{"compound": "PdAgO2", "space_group": "P63/mmc", "method": "DFT (LDA)", "average volume per atom [A^3/atom]": 12.7}
{"compound": "monoclinic Be1 Mg2 O3", "space_group": "Cc", "method": "DFT (PBEsol)", "remark": "doubtful", "orientationally averaged effective hole mass (harmonic average) [m_e]": 1.132}